Computed values

hexagonal Ta₄SnC₂As [P6̄m2], (0001) biaxial strain, ε = +1.6% / r²SCAN / theoretical VBM–CBM gap: 0.00 eV
orthorhombic N (nitrogen) [Cmcm], external pressure of 1.5 GPa / vdW-DF3-opt1 / m_e*: 1.89 m0
VS2 [Pa-3], spins parallel / GGA-PBEsol / net magnetic moment μ: 1.00 μ_B/atom
trigonal CoPt₂Cu₂ [P3̄m1], under uniaxial strain of -2.4% in the [0001] direction / GGA-PBEsol / density of states within about 0.2 eV of the Fermi energy: 0.803 states/eV per atom / spin polarisation near the Fermi level: -52.82 % / largest local spin magnetic moment μ_spin: 1.817 μ_B / element-resolved orbital moment for the most magnetic element: 0.104 μ_B / strain energy per atom: 6.991 meV/atom / applied uniaxial stress (σ > 0 for tension): -7.244 GPa
monoclinic ordered Mg₂Cd₀.₅Hg₀.₅CuSe₄ [Pm] / GGA-PBEsol / E_form: -0.67 eV/atom
trigonal ordered Cs₀.₅K₀.₅ZnAs [P3̄m1] / r²SCAN / direction-averaged hole mass m_h (harmonic mean): 0.139 m0 / G_VRH: 24.86 GPa / E_Hill: 60.39 GPa / elastic modulus C11: 99.40 GPa / elastic modulus C12: 27.41 GPa
cubic InZrCu₄ [F4̄3m] / AM05 / density of states within about 0.2 eV of the Fermi energy: 0.651 states/eV per atom
Mg3Ga2O6 [R3m] / MACE-MPA-0 (machine-learned potential) / V/N: 11.5 Å³ per atom